First-principles data

When La4Y4Sc (space group I4/mmm) is calculated with PBEsol+SOC, the heat of formation is 0.04 eV per atom.
When AlInGa4Te3S3 (space group Cm) is calculated with r2SCAN+D3(BJ), the heat of formation is -0.61 eV per atom.
When La6PS5 (space group C2/m) is calculated with DFT-PBEsol, the heat of formation is -2.16 eV per atom.
We ran DFT-r2SCAN on NbW4Si10 (space group I4/mmm) and found that its heat of formation is -0.33 eV per atom.
When Ag4Zn (space group C2/m) is calculated with r2SCAN+SOC (remark: doubtful: it includes the strain energy of another functional's geometry), the heat of formation is -0.01 eV per atom.
We ran DFT-HSE06 on SrAu2In (space group P6_3/mmc) (remark: doubtful: it includes the strain energy of another functional's geometry) and found that its heat of formation is -0.57 eV per atom.
We ran DFT-HSE06 on Be2Hf (space group P6/mmm) (remark: doubtful: it includes the strain energy of another functional's geometry) and found that its heat of formation is -0.20 eV per atom.
We ran DFT-r2SCAN on MgSnFeF6 (space group C2) and found that its heat of formation is -2.80 eV per atom.
We ran r2SCAN+D3(BJ) on a two-dimensional (2D) nanosheet of ordered In0.375Ga0.625Se0.5S0.5 (space group Pm) (1L nanosheet) and found that its heat of formation is -0.67 eV per atom.
When ordered Ba0.5Sr0.5PtTe (space group Imm2) is calculated with DFT-r2SCAN, the heat of formation is -1.26 eV per atom.
When NiCu3 (space group P4/mmm) is calculated with DFT-HSE06 (remark: doubtful: it includes the strain energy of another functional's geometry), the heat of formation is 0.08 eV per atom.
When chalcopyrite silver aluminium diselenide (space group I-42d) is calculated with DFT-PBEsol, the heat of formation is -0.57 eV per atom.
When ordered CaLaIr4As3.5P0.5 (space group I4mm) is calculated with DFT-r2SCAN, the heat of formation is -0.76 eV per atom.
When V3Ni2 (space group I4/mmm) is calculated with BLYP (remark: doubtful: it includes the strain energy of another functional's geometry), the heat of formation is -0.14 eV per atom.
We ran DFT (LDA) on HfZrAl (space group P6_3/mmc) and found that its heat of formation is -0.33 eV per atom.
We ran vdW-DF-cx on CaYIr (space group F-43m) (remark: doubtful: it includes the strain energy of another functional's geometry) and found that its heat of formation is -0.42 eV per atom.